Simulation summary

W$_{2}$VS$_{4}$Te$_{2}$ (P3m1) by rev-vdW-DF2 => density of states within about 0.2 eV of the Fermi energy 0.277 states/eV per atom, spin polarisation of the electronic states near the Fermi level -27.92 %, largest on-site spin moment 0.636 μB
MnNi$_{2}$Al$_{4}$ (R$\bar{3}$m), on the lattice of MnPt2Al4 by DFT (PBEsol) => calculated bandgap 0.00 eV
InAgO (Cmme) by DFT (PBEsol) => density of states within about 0.2 eV of the Fermi energy 0.106 states/eV per atom
La$_{2}$RuTiO$_{6}$ (P4/mmm) by MACE-MPA-0 (machine-learned potential) => wavenumber of the lowest-lying optical phonon at the Brillouin zone centre (negative if imaginary) -126.2 cm-1
Cd$_{2}$Zn$_{2}$SSe$_{3}$ (P3m1) by PET-OMAD-S (machine-learned potential) => bulk modulus B 58 GPa
In$_{3}$GaP$_{2}$Sb$_{2}$ (Cm) by DFT (PBEsol) => mean atomic volume 28.2 Å^3/atom
GdRhGa (P$\bar{6}$2m) by OFR2 => net spin moment 2.36 Bohr magnetons per atom
Ba$_{2}$PdNiSb$_{2}$ (P$\bar{6}$m2), +2.4% biaxial strain in the (0001) plane by HISS (remark: doubtful: the cells may be in different spin or electronic states, so their differences needn't come from the stated change) => net spin moment 0.20 Bohr magnetons per atom
MgPtNiIn (F$\bar{4}$3m), at 4 GPa by HSE06 hybrid DFT => calculated bandgap 0.00 eV
Pt4CuAl5 (P4/mmm) by MACE-MPA-0 (machine-learned potential) => stiffness matrix element C11 135.4 GPa, stiffness matrix element C12 171.6 GPa, stiffness matrix element C13 158.2 GPa, stiffness matrix element C33 275.7 GPa, stiffness matrix element C44 74.44 GPa
PtCu$_{2}$Al$_{3}$ (P$\bar{3}$m1) by PET-OMat-S (machine-learned potential) => mean atomic volume 13.8 Å^3/atom
Sn$_{4}$Te$_{5}$S (C2/m) by PET-MAD-S 1.6 (machine-learned potential) (remark: doubtful: it relaxed to a cell whose proportions differ from the given one's by over 8%; without LO-TO splitting) => top zone-centre optical mode 166 cm-1
HfTiNi$_{2}$Si$_{2}$ (R3m), -1% biaxial strain in the (0001) plane by DFT (PBEsol) => direction-averaged hole mass m$_{h}$ (harmonic mean) 0.920 m0, E(ε) − E(0) 3.226 meV atom⁻¹, average in-plane stress (σ$_{xx}$ + σ$_{yy}$)/2 (tensile > 0) -3.421 GPa
Li$_{3}$In (I4/mmm) by DFT (PBEsol) => transverse elastic wave velocity in the polycrystal 2.221 km/s, Debye characteristic temperature from elastic data 281.5 K
LiGaCl$_{4}$ (I$\bar{4}$), at 0.5 GPa by DD-RSH-CAM => calculated lowest direct bandgap 8.683 eV
Mo$_{2}$W$_{2}$S$_{7}$Te (P3m1) by HSE06+D3 => mean atomic volume 18.6 Å^3/atom